Calculated properties

OH-terminated SiO₂(101) (α-cristobalite, single silanols, 4.9 OH nm⁻²), etch step (*O)3Si(OCH3) + H2O(g) → (*O)2Si(OCH3)(OH) + *OH (H2O breaking the Si-O back bond), 1.63 nm² supercell
functional: r²SCAN+rVV10
Δμz per cell (surface with adsorbed products − initial surface, z pointing out of the surface): 0.09 e Å